{"formula": "TaSi₂", "sg": "P6₂22, No. 180", "case": "Na in an interstitial position", "xc": "PBEsol on r²SCAN geometries", "remark": "not checked against measurements; it pushes an atom of Si off its site", "E_sol(Na) vs. bulk Na [eV]": 6.91}
{"formula": "amorphous Si₃N₄ network", "case": "one Ar atom, lowest-energy site in one cell, centered 2.55 Å from the nearest atom of the pristine glass, shortest contact Ar–N 2.68 Å", "xc": "PBE0-D3(BJ) on r²SCAN+rVV10 geometries", "remark": "not checked against measurements; a learned potential made the glass", "binding energy of the dissolved species in the host (free gas as zero, negative if bound) [eV]": 1.06}
{"formula": "interstitial La in OSG (SiCOH) (a quarter of bridging linkages CH₂)", "case": "q = +2, midgap Fermi level, mean over the most stable site in each supercell", "xc": "DD-PBE0 on r²SCAN geometries", "remark": "not checked against measurements; the glass is a bond-switching model", "solution energy relative to an isolated La atom [eV]": -3.80}
{"formula": "an extra Sn atom in hydrogenated amorphous silicon nitride (SiN:H) with 20% H", "case": "charge +4, Fermi level at mid-gap, mean over cells' lowest sites", "xc": "r²SCAN", "remark": "not checked against measurements; the glass is a bond-switching model; the guest binds to a flaw of the glass in some cells", "insertion energy relative to bulk Sn [eV]": 7.98, "solution energy relative to an isolated Sn atom [eV]": 4.85}
{"formula": "organosilicate glass (SiCOH) with two methyl groups to three Si (modelled as Si27C18O45H54)", "case": "one H2 molecule, at one cell's lowest site, centred 2.69 Å from the nearest atom of the undisturbed glass, closest contact H to H 2.53 Å", "xc": "r²SCAN on r²SCAN+rVV10 geometries", "remark": "not checked against measurements; the glass is a bond-switching model", "binding energy of the dissolved species in the host (free gas as zero, negative if bound) [eV]": -0.03}
{"formula": "Pt", "sg": "Fm3̄m, No. 225", "case": "Cl bound to a monovacancy, Cl neighboring 9 Pt, incl. vacancy formation, μ_Cl from HCl with H₂ as product", "xc": "r²SCAN+rVV10 on rescaled r²SCAN geometries", "remark": "not checked against measurements; run without spin, though r2SCAN would give the crystal moments", "solution energy without ZPE correction [eV]": 3.47, "dissolution energy with r2SCAN zero-point correction [eV]": 3.46}
{"formula": "hydrogenated amorphous carbon (a-C:H) with 36% H (modelled as C96H54)", "case": "one NH3 molecule, at one cell's lowest site, centred 2.67 Å from the nearest atom of the undisturbed glass, closest contact H to H 2.36 Å", "xc": "PBE0-D3(BJ) on r²SCAN+rVV10 geometries", "remark": "not checked against measurements; the glass is a bond-switching model; for the intact gas, which may also react with the glass", "binding energy of the dissolved species in the host (free gas as zero, negative if bound) [eV]": -0.41}
{"formula": "interstitial Al in a-SiCN:H with 21 at.% H", "case": "q = +2, midgap Fermi level, mean over the most stable site in each supercell", "xc": "r²SCAN+rVV10 on r²SCAN geometries", "remark": "not checked against measurements; the glass is a bond-switching model; the guest binds to a flaw of the glass in some cells; charge or spin leaves the guest in some cells; the glass settled further in some cells", "insertion energy relative to bulk Al [eV]": -0.14, "solution energy relative to an isolated Al atom [eV]": -3.88}
{"formula": "interstitial Zn in a-SiCN:H with 39 at.% H", "case": "q = +2, midgap Fermi level, mean over the most stable site in each supercell", "xc": "HSE06 on r²SCAN geometries", "remark": "not checked against measurements; the glass is a bond-switching model; the glass settled further in some cells", "solution energy relative to an isolated Zn atom [eV]": 1.69}
{"formula": "interstitial Be in a-SiCN:H with 39 at.% H", "case": "q = +1, midgap Fermi level, mean over the most stable site in each supercell", "xc": "PBEsol on r²SCAN geometries", "remark": "not checked against measurements; the glass is a bond-switching model; charge or spin leaves the guest in some cells", "insertion energy relative to bulk Be [eV]": 1.39, "solution energy relative to an isolated Be atom [eV]": -2.59}
{"formula": "RuAl", "sg": "Pm3̄m, No. 221", "case": "Mn substitutional on Al, chemical potentials bounded by the elemental phases or spontaneous vacancy formation, competing compounds not considered", "xc": "optB86b-vdW on r²SCAN geometries", "remark": "not checked against measurements", "solution energy of Mn under Ru-rich conditions, relative to bulk Mn [eV]": -0.23, "solution energy of Mn under Al-rich conditions, relative to bulk Mn [eV]": 1.03}
{"formula": "TiAlN₂", "sg": "I4₁/amd, No. 141", "case": "Na substitutional on Al, alloy with an ordered atomic arrangement", "xc": "PBEsol on r²SCAN geometries", "remark": "not checked against measurements", "Na impurity formation energy, referenced to bulk Na and bulk Al [eV]": 1.80}
{"formula": "Si interstitial in a-Ta₄N₅", "case": "inserted into the largest voids, then relaxed, average over sites", "xc": "RPBE on r²SCAN geometries", "remark": "not checked against measurements; a learned potential made the glass; the glass settled further at some sites", "insertion energy relative to bulk Si [eV]": 0.63}
{"formula": "TiN", "sg": "Fm3̄m, No. 225", "case": "Pt substitutional on N", "xc": "PBEsol on r²SCAN geometries", "remark": "not checked against measurements", "solution energy of Pt relative to bulk Pt and N₂ [eV]": 7.10}
{"formula": "organosilicate glass (SiCOH) with CH3/Si = 1 (Si₂₂C₂₂O₃₃H₆₆ model)", "case": "one Xe atom, lowest-energy site in one cell, centered 2.01 Å from the nearest atom of the pristine glass, shortest contact Xe–H 2.94 Å", "xc": "rev-vdW-DF2 on r²SCAN+rVV10 geometries", "remark": "not checked against measurements; the glass is a bond-switching model", "binding energy of the dissolved species in the host (free gas as zero, negative if bound) [eV]": -0.10}
{"formula": "Ti₂N", "sg": "P4₂/mnm, No. 136", "case": "Mn in an interstitial position", "xc": "r²SCAN", "remark": "not checked against measurements", "E_sol(Mn) vs. bulk Mn [eV]": 4.22}
{"formula": "interstitial Ru impurity in hydrogenated silicon nitride dielectric (amorphous SiN:H, [H] = 20 at.%)", "case": "net charge 0, mean of per-cell minimum-energy sites", "xc": "DD-PBE0 on r²SCAN geometries", "remark": "not checked against measurements; the glass is a bond-switching model; the glass settled further in some cells", "solution energy relative to an isolated Ru atom [eV]": -3.50}
{"formula": "Tl interstitial in a-Pd₇₈Cu₆Si₁₆", "case": "inserted into the largest voids, then relaxed, average over sites", "xc": "RPBE on r²SCAN geometries", "remark": "not checked against measurements; a learned potential made the glass", "insertion energy relative to bulk Tl [eV]": 0.38, "solution energy at the saddle point of the lowest-barrier hop, relative to bulk Tl [eV]": 1.29}
{"formula": "TaC", "sg": "Fm-3m", "case": "Ag on Ta's site", "xc": "PBEsol on r²SCAN geometries", "remark": "not checked against measurements", "Ag impurity formation energy, referenced to bulk Ag and bulk Ta [eV]": 5.84}
{"formula": "TiAl3", "sg": "I4/mmm", "case": "interstitial O, most stable site, O taken from O2 gas", "xc": "RPBE on rescaled r²SCAN geometries", "remark": "not checked against measurements", "solution energy without ZPE correction [eV]": -1.74, "dissolution energy with r2SCAN zero-point correction [eV]": -1.72}
{"formula": "extra Li atom in porous organosilicate dielectric (SiCOH) with 2 CH3 : 3 Si", "case": "net charge 0, mean of per-cell minimum-energy sites", "xc": "r²SCAN", "remark": "not checked against measurements; the glass is a bond-switching model", "insertion energy relative to bulk Li [eV]": 1.00, "solution energy relative to an isolated Li atom [eV]": -0.57}
{"formula": "MoSi₂", "sg": "I4/mmm, No. 139", "case": "Au substitutional on Mo, chemical potentials bounded by the elemental phases or spontaneous vacancy formation, competing compounds not considered", "xc": "optB86b-vdW on r²SCAN geometries", "remark": "not checked against measurements; may not be converged with the cell's size", "solution energy of Au under Mo-rich conditions, relative to bulk Au [eV]": 3.78, "solution energy of Au under Si-rich conditions, relative to bulk Au [eV]": 2.40}
{"formula": "Nb₄N₃", "sg": "I4/mmm, No. 139", "case": "Al substitutional on Nb, energetically preferred inequivalent site, rich-limit μ set by the bulk elements or by vacancies forming spontaneously, secondary compounds excluded", "xc": "r²SCAN", "remark": "not checked against measurements", "solution energy of Al under Nb-rich conditions, relative to bulk Al [eV]": 0.76, "solution energy of Al under N-rich conditions, relative to bulk Al [eV]": -0.87}
{"formula": "TiSi2", "sg": "Fddd", "case": "Ga on Si's site, rich limits set by the pure elements or spontaneous vacancies, ignoring other compounds", "xc": "RPBE on r²SCAN geometries", "remark": "not checked against measurements", "solution energy of Ga under Ti-rich conditions, relative to bulk Ga [eV]": -0.25, "solution energy of Ga under Si-rich conditions, relative to bulk Ga [eV]": 0.52}